Simulation summary

r²SCAN gives the (110) facet of YB12 (space group Fm-3m, cubic) (outermost layer half a plane of YB2, subsurface 5 B) a specific surface energy of 2.65 J m⁻². HSE06 predicts that Cl_O in scheelite-type KTcO4 has a trap level Et − Ev (+/0) of 2.71 eV, a trap depth Ec − Et (+/0) of 2.06 eV, a trap level Et − Ev (0/-) of 4.51 eV and a trap depth Ec − Et (0/-) of 0.26 eV. r²SCAN predicts that the (11-20) facet of KIrF6 (space group R-3, rhombohedral) (outermost layer F, subsurface F, F and KIr) has a computed surface gap of 0.31 eV. r2SCAN with HSE06 band edges gives Ho on Na's site in Na2LuMoO4(PO4) (space group Ibca) (remark: further charges may be stable) an unpaired electron count excluding 4f shells at charge +2 of 0.00, an unpaired electron count excluding 4f shells at charge +1 of 1 and an unpaired electron count excluding 4f shells at charge 0 of 2. r2SCAN+rVV10 with HSE06 band edges predicts that S_Se in AlSiSe3 (space group P-31m, trigonal) (under the most favorable growth conditions for the defect) has a midgap formation energy of 0.19 eV. r²SCAN gives the (10-11) facet of MgPdF6 (space group R-3, rhombohedral) (outermost layer half a plane of Mg, subsurface F) an energy of occupied surface states above the valence band maximum of 1.10 eV and a direction-averaged surface stress (tensile positive) of -1.1 N/m. HSE06 predicts that C8H8CdN4S2 (space group C2/c) has a computed band gap energy Eg of the free-standing monolayer of 4.59 eV. r2SCAN with HSE06 band edges gives interstitial Sr in SrAl2S4 (space group Fddd) (in the growth that favours it most) (remark: further charges may be stable) a midgap formation energy of 1.41 eV.